At the DFT (r2SCAN) level, hexagonal Y3AlVS7 [P6_3] shows an electric field gradient V_zz at Y of -5.92 ×10²¹ V/m², a quadrupole asymmetry parameter for yttrium of 0.14, an electric field gradient V_zz at Al of -0.21 ×10²¹ V/m², a quadrupole asymmetry parameter for aluminum of 0.00, an unsigned quadrupole coupling constant (QCC) of Al of 0.758 MHz and a highest Al NQR frequency of 0.227 MHz.
According to DFT (r2SCAN), LiTh2(PO4)3 [Cc] has a calculated minimum direct band gap with spin-orbit coupling of 5.33 eV.
At the r2SCAN+rVV10 level, orthorhombic Y3BSe6 [Cmc2_1] shows an E_f of -1.63 eV/atom.
According to DFT (r2SCAN), orthorhombic Pd3Sb [Pmmn] has a Pd 4d PDOS at E_F (states/eV/Pd atom) of 0.39, a Sb 5s PDOS at E_F (states/eV/Sb atom) of 0.13 and a Sb 5p PDOS at E_F (states/eV/Sb atom) of 0.51.
According to DFT (r2SCAN), YbNiIn4 [Cmcm] has an imaginary part of the dielectric constant due to interband transitions at 0.5 eV of 101, an imaginary part of the dielectric constant due to interband transitions at 0.75 eV of 53, an imaginary part of the dielectric constant due to interband transitions at 1 eV of 40, an imaginary part of the dielectric constant due to interband transitions at 1.25 eV of 38, an imaginary part of the dielectric constant due to interband transitions at 1.5 eV of 32 and an imaginary part of the dielectric constant due to interband transitions at 2 eV of 25.
At the hybrid DFT (HSE06) level, monoclinic Ba4CaU3O12 [C2/m] shows a calculated band-gap energy of 1.76 eV.
According to DFT (r2SCAN), orthorhombic ScZr2TiCo2 [Ibam] has a D(E_F) of 0.92 per eV per atom.
According to DFT (r2SCAN), triclinic Pb3Yb4O12 [P-1] has a 4f-projected electron count per Yb site in the occupied bands of 13.1, an occupied Yb 4f band center relative to the valence band maximum of -1.33 eV, a 2p-projected electron count per O site in the occupied bands of 4.9 and an occupied O 2p band center relative to the valence band maximum of -2.37 eV.
According to r2SCAN+rVV10, monoclinic C8H8Cl2CoN2S2 [C2/c] has an E_f of -0.21 eV/atom.
According to DFT (r2SCAN), monoclinic RbKAgH3 [P2_1/m] has an energy separation between the two highest valence bands of 0.04 eV.
According to r2SCAN with spin–orbit coupling, triclinic C20H12N2O4Pb [P-1] has a SOC-corrected r2SCAN band gap of 2.46 eV.
According to DFT (r2SCAN), SrVTeO6 [P-31c] has a stiffness coefficient c11 of 235 GPa, a stiffness coefficient c12 of 122 GPa, a stiffness coefficient c13 of 52.2 GPa, a stiffness coefficient c33 of 111 GPa, a stiffness coefficient c44 of 38.3 GPa and a stiffness coefficient c15 of 19.8 GPa.
According to DFT (r2SCAN), tetragonal Sr2Al7Sn [P-4m2] has a first-neighbor distance r(Al–Al) of 2.60 angstrom, an Al–Sn nearest-neighbor distance of 2.75 angstrom and a Sr–Al nearest-neighbor distance of 3.49 angstrom.
At the r2SCAN+rVV10 level, orthorhombic Ag2BiAlSe4 [Pmn2_1] shows a B/G of 4.02, a longitudinal wave velocity of 3.03 km s⁻¹, a transverse sound velocity of 1.31 km s⁻¹, an average speed of sound of 1.48 km s⁻¹, a θ_Debye of 147 K and an amorphous limit of the lattice thermal conductivity of 0.35 W/m-K.
According to r2SCAN+rVV10, monoclinic Ba8NiAg2 [C2/m] has a μ_Ni of 0.05 μB.
Experiment gives KLiSO4 (P63) a density of 2.393 g/cm³. At the DFT (r2SCAN) level, orthorhombic KLiSO4 [Pna2_1] shows a distance to the convex hull of 0.0 meV/atom, a cohesion energy of 4.44 eV/atom and a density of 2.42 g cm⁻³.
At the DFT (r2SCAN) level, LaAuIn4 [Cmcm] shows an average La Bader charge of 1.40 e, an average Au Bader charge of -1.23 e and an average In Bader charge of -0.04 e.
According to DFT (r2SCAN), cubic Rh6In2N [Fm-3m] has a cell volume per atom of 14.2 Å^3/atom.
At the DFT (r2SCAN) level, orthorhombic TaV6W5 [Immm] shows a V–W nearest-neighbor distance of 2.65 angstrom and a Ta–V nearest-neighbor distance of 2.68 angstrom.
According to DFT (r2SCAN), cubic ZrRhCuAl [F-43m] has an imaginary part of the dielectric constant due to interband transitions at 3 eV of 16 and an imaginary part of the dielectric constant due to interband transitions at 5 eV of 15.
According to DFT (r2SCAN), monoclinic Sr2Pt3O8 [C2/m] has a dE_g/dP of 9.1 meV/GPa, a calculated volume deformation potential of the band gap a_V of -1.11 eV, a calculated change in the smallest direct energy gap per unit volumetric strain of -1.25 eV and an inverse volume compressibility of 122 GPa.
At the r2SCAN+rVV10 shifted to the HSE06 gap level, triclinic C20H20Br4I2N4 [P-1] shows a refractive index at 589 nm at 3° to the c axis of 1.77, a refractive index for 589 nm light polarised at an angle of 19° to the a-axis of 1.89 and a real part of the refractive index at 589 nm with the electric field 42° off the b axis of 2.23.
At the DFT (r2SCAN) level, La5Pd2Al [I4/mcm] shows a D(E_F) of 0.62 per eV per atom.
At the DFT (r2SCAN) level, orthorhombic La2Co [Pnma] shows a CIELAB lightness of 80, a CIELAB a* of -1, a color parameter b* of -2 and a colour coordinate C* (CIELAB) of 2.
At the r2SCAN+rVV10 shifted to the HSE06 gap level, monoclinic CeAg3Cl7 [Cm] shows a refractive index n_b at 589 nm of 1.93, a refractive index n at 589 nm for polarisation normal to (100) of 2.26 and a refractive index n in the crystallographic c direction at λ = 589 nm of 2.72.
At the DFT (r2SCAN) level, monoclinic Hf3Zr2Sb2 [C2/m] shows a mean imaginary part of the interband dielectric function from 800 to 2500 nm of 31.
At the hybrid DFT (HSE06) level, Li4Mn3NbS8 [R-3m] shows a calculated band-gap energy of 0.00 eV.
At the r2SCAN shifted to the HSE06 gap level, orthorhombic IrGeP [Pmn2_1] shows a n_a(589 nm) of 4.27, a refractive index n_b at 589 nm of 4.80 and a refractive index n in the crystallographic c direction at λ = 589 nm of 4.16.
At the DFT (r2SCAN) level, ScSbO3 [C2/c] shows a 2p-projected electron count per O site in the occupied bands of 5.0 and an occupied O 2p band center relative to the valence band maximum of -2.70 eV.
According to DFT (r2SCAN), La4YAg5 [P4/mmm] has a mean Bader atomic volume of lanthanum of 24.9 Å3, a mean Bader atomic volume of yttrium of 17.4 Å3 and a mean Bader atomic volume of silver of 30.5 Å3.
At the DFT (r2SCAN) level, orthorhombic Y6Ni2Te [Immm] shows a ratio of absorption cross-section to particle volume for a small sphere suspended in water at wavelengths of 400 to 700 nm of 19 μm²/μm³ and a ratio of absorption cross-section to particle volume for a small sphere suspended in water at wavelengths of 700 to 1350 nm of 6.7 μm²/μm³.
According to DFT (r2SCAN), trigonal ordered Sr0.5Ca0.5AgZn [P-3m1] has a stiffness coefficient c11 of 83.1 GPa, a stiffness coefficient c12 of 46.8 GPa, a stiffness coefficient c13 of 31.1 GPa, a stiffness coefficient c33 of 47.2 GPa, a stiffness coefficient c44 of 15.4 GPa and a stiffness coefficient c14 of 0.2 GPa.